First-principles data

## Ru3Ni2Cu (P3m1)
MACE-MPA-0 (machine-learned potential) results
remark: without LO-TO splitting
highest zone-center phonon frequency: 240 cm⁻¹

## PdNi5 (No. 189)
EAM (force field) results
remark: without LO-TO splitting
highest zone-center phonon frequency: 284 cm⁻¹

## AlSe, nanosheet
DFT (PBEsol) results
remark: without LO-TO splitting
highest zone-center phonon frequency: 457 cm⁻¹

## LiNbIrAl (No. 216)
WC results
remark: without LO-TO splitting
highest zone-center phonon frequency: 449 cm⁻¹

## Sc2Mn3Fe (No. 194)
DFT (PBEsol) results
remark: without LO-TO splitting
highest zone-center phonon frequency: 321 cm⁻¹

## C10H10F6ClN2P (C2/m)
rVV10 results
remark: without LO-TO splitting
highest zone-center phonon frequency: 3166 cm⁻¹

## La2AgP2O (No. 12)
SevenNet-0 (machine-learned potential) results
remark: without LO-TO splitting
highest zone-center phonon frequency: 358 cm⁻¹

## NiCuIn2 (No. 187)
DFT (PBEsol) results
remark: without LO-TO splitting
highest zone-center phonon frequency: 224 cm⁻¹